Al₂MnTh in Cmcm by r2SCAN => computed band gap 0.0 eV
B₂NiTa in Pnma by r2SCAN, quasi-harmonic to first order => mean linear thermal expansion at 300 K by r2SCAN 6.3 10⁻⁶/K, mean linear thermal expansion from 300 to 1000 K by r2SCAN 7.7 10⁻⁶/K, mean Grüneisen parameter at 300 K by r2SCAN 1.74, thermal pressure coefficient at 300 K by r2SCAN 5.56 MPa/K
dipotassium nickel tetrafluoride (K₂NiF₄) in I4/mmm by r2SCAN linear response, Monte Carlo => Néel temperature by linear response 121 K [experimental value: Néel temperature = 97.1 K (neutron diffraction)]
CaCo₂O₅Sr in P1 by r2SCAN+U => energy of formation -2.1 eV per atom